{"compound": "AsSbSe2Te", "space_group": "R3m, rhombohedral", "method": "GW (G₀W₀@PBE)", "calculated min. direct gap [eV]": 0.458}
{"compound": "PdSn", "space_group": "Pnma", "system": "-2% biaxial strain in the (100) plane", "method": "DFT-r2SCAN", "remark": "doubtful", "E_strain [meV per atom]": 5.110}
{"compound": "Mo2ReS8W", "space_group": "P3m1, trigonal", "method": "PBE+D3(BJ)", "magnetic moment [μB/atom]": 0.0}
{"compound": "AlIn2Lu", "space_group": "P4/mmm, tetragonal", "method": "PW91", "remark": "doubtful: the k-mesh, or the interpolation on it, may be too coarse", "near-Fermi-level density of states (DOS, window half-width ≈ 0.2 eV) [states/eV per atom]": 0.457, "Fermi-surface average of v_F [10⁵ m/s]": 6.579}